Simulation summary

At the r²SCAN level, orthorhombic barium calcium aluminum germanide Ba2CaAl2Ge2 [#71] shows a bulk modulus of 36 GPa.
According to r²SCAN, tetragonal Rh2InSn intermetallic [#139] has a bulk modulus of 165 GPa.
At the r²SCAN level, ScWMn4 [F-43m] shows a bulk modulus of 93 GPa.
According to r2SCAN+rVV10, triclinic C13H13AgN2O2S [#2] has a bulk modulus of 14 GPa.
According to r²SCAN, tetragonal TaIr2Pd intermetallic [#123] has a bulk modulus of 306 GPa.
At the r²SCAN level, monoclinic Sc6SeS5 [#12] shows a bulk modulus of 102 GPa.
According to r²SCAN, rhombohedral Sr2Pd5Au12 intermetallic [#166] has a bulk modulus of 123 GPa.
According to r²SCAN, tetragonal ZrRhIrSn intermetallic [#119] has a bulk modulus of 203 GPa.
At the r²SCAN level, SrB4O7 [Pmn21] shows a bulk modulus of 160 GPa.
According to r²SCAN, orthorhombic La6Mg5In intermetallic [#65] has a bulk modulus of 36 GPa.
According to r²SCAN, rhombohedral TaMo6 intermetallic [#148] has a bulk modulus of 263 GPa.
At the r²SCAN level, Ba2Au7Ge [P-4m2] shows a bulk modulus of 74 GPa.
According to r²SCAN, cubic TiCoIrZn intermetallic [#216] has a bulk modulus of 193 GPa.
According to r²SCAN, orthorhombic lanthanum rhodium platinum phosphide La2RhPt7P [#38] has a bulk modulus of 177 GPa.
At the r²SCAN level, orthorhombic zinc scandium chromium sulfide ZnScCrS4 [#74] shows a bulk modulus of 86 GPa.
According to r²SCAN, hexagonal EuYSi4N7 [#186] has a bulk modulus of 185 GPa.
According to r²SCAN, rhombohedral Rh2AuSn4 intermetallic [#166] has a bulk modulus of 113 GPa.
At the r²SCAN level, hexagonal Ba3Sr2InAl5 intermetallic [#187] shows a bulk modulus of 31 GPa.
According to r²SCAN, Mg3AgIn2 [P4/mmm] has a bulk modulus of 52 GPa.
According to r²SCAN, rhombohedral MoGa5 intermetallic [#167] has a bulk modulus of 109 GPa.
At the r²SCAN level, tetragonal CaWO4 (calcium wolframate) [#141] shows a bulk modulus of 81 GPa. In the lab, CaWO4 (scheelite, I41/a) shows a bulk modulus of 76.5 GPa (single crystal, 298 K, adiabatic).
At the r²SCAN level, orthorhombic holmium platinum silicide HoPtSi [#62] shows a bulk modulus of 145 GPa.
According to r²SCAN, VCoAl [Cmcm] has a bulk modulus of 175 GPa.
At the r2SCAN+rVV10 level, tetragonal CdBi2 intermetallic [#98] shows a bulk modulus of 32 GPa.
According to r²SCAN, monoclinic Pd3Pt4Al2 intermetallic [#12] has a bulk modulus of 217 GPa.
According to r²SCAN, monoclinic copper palladium selenide CuPdSe [#12] has a bulk modulus of 99 GPa.
According to r2SCAN+rVV10, sanguite (KCuCl3) [P21/c] has a bulk modulus of 22 GPa.
At the r²SCAN level, hexagonal titanium vanadium indium carbide TiVInC [#186] shows a bulk modulus of 141 GPa.
At the r²SCAN level, tetragonal lanthanum magnesium gallium silicide LaMg2GaSi [#107] shows a bulk modulus of 64 GPa.
According to r²SCAN, cubic Zn4P6N12S [#217] has a bulk modulus of 165 GPa.
According to r²SCAN, cubic ordered ZnSe0.25S0.75 [#215] has a bulk modulus of 75 GPa.
At the r²SCAN level, monoclinic Be2Si2As3P [#5] shows a bulk modulus of 88 GPa.